DFT results

L10 PtV by DFT-PBEsol -> E$_f$ -0.58 eV per atom
Pt$_3$GeBi$_5$(10-10) [P31m, #157], 22.7 Å thick layer by AM05 -> near-Fermi-level density of states (DOS, window half-width ≈ 0.2 eV) 0.439 states/eV per atom
Na2RhF6 [P-31m], neutral F interstitial, 27-atom cell by DFT-r2SCAN -> net spin magnetic moment per cell 4 Bohr magnetons, highest spin moment of any atom 0.891 Bohr magnetons
Mo$_2$WTa [P4/mmm, #123], neutral Va$_{Mo}$, 32-atom supercell by DFT-r2SCAN -> mean outward relaxation of the nearest neighbours around the defect -0.026 Å, greatest distance moved by any host atom 0.057 Å
Sn$_7$Ru$_2$La$_3$ [P2/m, #10] by DFT-HSE06 -> near-Fermi-level density of states (DOS, window half-width ≈ 0.4 eV) 0.490 states/eV per atom
In$_2$Ba$_4$O [P2$_1$/m, #11] by DFT-r2SCAN -> lattice parameter a 8.504 Å, cell parameter along the b axis 7.547 Å, cell length c 9.175 Å
Zn$_2$HgS$_3$ [R3, #146], neutral Va$_{Hg}$ (site 2 of 2), 24-atom supercell, referenced to the pure elements by mBEEF (remark: doubtful: it includes the strain energy of another functional's geometry) -> formation energy E$_f$ 2.79 eV
BiCa$_2$F(001) [P2$_1$/c, #14], 13.8 Å thick layer by HISS -> ionisation energy 3.78 eV
IrRu(11-20) [P-6m2, #187], 5.4 Å thick layer by DFT-HSE06 -> calculated energy band gap 0.00 eV
ilmenite-type cadmium metastannate, Rh$_{Sn}$, 1/8 substitution by BEEF-vdW (remark: doubtful: it includes the strain energy of another functional's geometry) -> ΔE$_{sub}$ 3.37 eV
Pt$_2$SnS$_2$Se$_4$ [C2/m, #12], two-dimensional crystal, 1-layer by optB88-vdW (remark: doubtful: it includes the strain energy of another functional's geometry) -> E$_f$ -0.30 eV per atom
Mo$_4$S$_7$Te [P3m1, #156], neutral Va$_{S}$ (site 3 of 7), 36-atom supercell, referenced to the pure elements by rVV10 -> formation energy E$_f$ 3.15 eV
vanadia [Cc, #9], neutral H$_{i}$, 28-atom supercell by DFT-r2SCAN -> net spin magnetic moment per cell 1 Bohr magnetons, highest spin moment of any atom 0.354 Bohr magnetons
SnRu$_5$Sc$_6$ [C2/m, #12], La$_{Sc}$ (9-fold site), 1/12 substitution by DFT-r2SCAN -> near-Fermi-level density of states (DOS, window half-width ≈ 0.4 eV) 0.422 states/eV per atom
Al$_2$ZnPt$_3$Zr$_3$, film, in (010) orientation,, thickness ≈ 12 Å, indexed as {10-10} in the underlying hexagonal cell, Ni substituted for the outermost Pt by DFT-HSE06 -> near-Fermi-level density of states (DOS, window half-width ≈ 0.2 eV) 0.486 states/eV per atom
FeMoV$_2$ [P4/mmm, #123], Cu$_{Fe}$, 1/8 substitution by DFT (LDA) -> near-Fermi-level density of states (DOS, window half-width ≈ 0.4 eV) 0.907 states/eV per atom
AlGaSb$_2$ [C222, #21] by DFT-PBEsol -> near-Fermi-level density of states (DOS, window half-width ≈ 0.4 eV) 0.363 states/eV per atom
HfZrTiS2Se4 [P-1] by DFT-r2SCAN (remark: doubtful: it includes the strain energy of another functional's geometry) -> E$_f$ -1.55 eV per atom
Rh$_2$Ir$_7$(0001) [P-31m, #162], 13.2 Å thick layer by DFT (LDA) -> near-Fermi-level density of states (DOS, window half-width ≈ 0.2 eV) 1.226 states/eV per atom
AlIn$_3$P$_2$As$_2$ [C2, #5], neutral Al$_{As}$, 32-atom supercell by HSE03 (remark: doubtful) -> calculated largest energy gap near the Fermi level 0.525 eV, net spin magnetic moment per cell 0.000 Bohr magnetons
Zn$_2$Au$_5$CuY$_8$ [I4/mmm, #139] by MACE-MPA-0 (machine-learned potential) -> transverse acoustic velocity v$_T$ in polycrystalline form 1.981 km/s, Debye temperature (elastic) 231.2 K
Mg$_7$Ba$_6$ [R-3m, #166], In$_{Mg}$ (3-fold site), 1/14 substitution by DFT-PBEsol -> near-Fermi-level density of states (DOS, window half-width ≈ 0.4 eV) 1.036 states/eV per atom
Ga$_2$PSb(010) [Cm, #8], 4.1 Å thick layer by MACE-MPA-0+D3(BJ) (machine-learned potential) -> surface formation energy 0.67 J m⁻²
Cs2RbI3Br6 [C2/m] by DFT-PBEsol -> ΔE$_{mix}$ vs. R-3m CsIBr$_2$ and R-3m RbIBr$_2$ 0.242 meV atom⁻¹
D022 TiAl3 [I4/mmm] by DFT-HSE06 -> near-Fermi-level density of states (DOS, window half-width ≈ 0.4 eV) 0.348 states/eV per atom
Nb$_2$TaZr [P4/mmm, #123], neutral Va$_{Zr}$, 32-atom supercell, referenced to the pure elements by DFT-HSE06 (remark: doubtful: it includes the strain energy of another functional's geometry) -> formation energy E$_f$ 2.62 eV
Mn$_2$RaO$_3$ [C2/m, #12], neutral Va$_{Mn}$, 36-atom supercell by vdW-DF2 -> net spin magnetic moment per cell 2.998 Bohr magnetons, highest spin moment of any atom 4.176 Bohr magnetons
Pd2Cu2Sn [C2/m], (110) surface, 10.1 Å film by DFT-HSE06 (remark: doubtful) -> near-Fermi-level density of states (DOS, window half-width ≈ 0.2 eV) 0.319 states/eV per atom
Cu$_5$AgPt$_4$ [P4/mmm, #123] by DFT (LDA) -> near-Fermi-level density of states (DOS, window half-width ≈ 0.2 eV) 0.690 states/eV per atom
Ba2Mg2BiAsH2 [P21/m] by DFT-PBEsol -> volume per atom 23.8 A^3/atom
Nb$_3$Ta$_3$AsP$_5$ [P1, #1], neutral Va$_{Ta}$ (next to 2 As and 4 P), 48-atom supercell, referenced to the pure elements by DFT-HSE06 (remark: doubtful: it includes the strain energy of another functional's geometry) -> formation energy E$_f$ 4.46 eV
skutterudite Ru$_4$LaAs$_{12}$, Pt$_{Ru}$, 1/8 substitution by N12 (remark: doubtful: it includes the strain energy of another functional's geometry) -> ΔE$_{sub}$ -0.79 eV